First-principles data

- ZrMnFe (Amm2): DFT-r2SCAN (remark: 35% if the elements aren't told apart) percentage of total facet area from the dominant form in the equilibrium morphology 23 %
- Ge2ON2 (Cmc2_1, #36): DFT-HSE06 computed Eg^dir 4.51 eV, computed band gap including spin-orbit coupling 4.36 eV
- Bi3Nb12ReO36 (P1): DFT-HSE06 computed E_gap 2.2 eV
- MnTaOF5·4H2O (P2_1, #4): r2SCAN+U+rVV10 (remark: the magnetic order is undecided) magnetization M 0.2 Bohr magnetons per atom
- TaGaO4 (110) (Pnc2, #30): HSE06, as a correction to r2SCAN electron affinity χ calculated with HSE06 3.94 eV, ionization potential from the HSE06 hybrid functional 9.02 eV
- γ-Mg2GeO4: perturbation theory for the dielectric response (r2SCAN) optical dielectric constant entering the Fröhlich polaron model 3.17
- Mg3CaSi4O12 (C2, #5), neutral Si vacancy (VSi), under silicon-rich conditions: DFT-r2SCAN formation energy 12.8 eV
- MoTa2 (I4/mmm, #139): r2SCAN+rVV10 atomic volume 17 Å³/atom